With r²SCAN, we obtain for the (110) surface of In3PtY4 (space group P4/mmm, #123) (d_slab = 10.0 Å) a work function of 3.43 eV.
Calculations on Ag_Ni (5-fold site) in Ni3CuSr2Sb4 (space group C222, #21) (1 of 9 replaced) with PET-OMat-S (machine-learned potential) yield a substitutional energy of 0.52 eV.
With HSE, we obtain for In substituting for Al in Zr3AlC2 MAX phase (space group P63/mmc) (1 in 6) a substitutional energy of -0.23 eV.
With vdW-DF2, we obtain for CoHf3Si3 (space group C2/m, #12) a density of states within about 0.4 eV of the Fermi energy of 0.509 states/eV per atom.
With HISS, we obtain for W_Ca in cubic antiperovskite Ca3GeO (space group Pm-3m, #221) (1 of 24 replaced) (remark: doubtful: the moment doesn't fit the electron count, so bands are partly filled on this k-mesh) a calculated occupied-unoccupied gap of 0.000 eV, a total spin moment ms of the cell of 2.5 μ_B and a maximum site-projected spin moment of 1.627 μ_B.
With HSE, we obtain for the (001) surface of PbF3 (space group Fm-3m, #225) (d_slab = 9.0 Å) a mean nearest-neighbour distance of 2.086 Å, a slab thickness between the outermost nuclei of 8.311 Å and a min. internuclear distance of 1.991 Å.
Calculations on a neutral Al-on-Mo antisite in Mo2Zn9Al3 (space group P-3m1) (42-atom cell) with r2SCAN+rVV10 yield a density of states within about 0.4 eV of the Fermi energy of 0.232 states/eV per atom.
Calculations on Cu_Zn in ZnRb3H5 (space group I4/mcm, #140) (1 of 4 replaced) with vdW-DF-C09 yield a total spin moment ms of the cell of 1 μ_B and a maximum site-projected spin moment of 0.349 μ_B.